orthorhombic Y6Pd2In (Immm, orthorhombic)
functional: r²SCAN
formation energy from the elements: -0.6 eV per atom

tetragonal ordered HfIn0.5Al0.5 (P4/mmm, tetragonal)
functional: r²SCAN
dNN(Hf–Hf): 3.04 angstrom
first-neighbor distance r(In–Al): 3.04 angstrom